Simulation summary

amorphous InGaZnO4, Ga atom (neighbours O at 1.87, 1.89, 2.05 and 2.12 Å; H at 1.56 Å; nearest metal Zn at 2.89 Å; 1.56 Å from the defect) at an O vacancy holding one H (charge -1; as H on metal; the missing O was bonded to 1 In and 3 Ga; nearest metals Ga at 2.0 Å, Ga at 2.2 Å, Ga at 2.5 Å, In at 2.5 Å and In at 2.9 Å) by HSE06 ΔSCF on r²SCAN geometries (remark: not checked against measurements; a learned potential made the glass; metals trap two of the electrons, and in HSE06 such forms are almost never as stable as charge +1; without the cell's charged background, about 0.2 eV higher per unit of positive charge) -> core-level Ga 2p binding-energy shift (relative to its element's mean in the defect-free film) -0.40 eV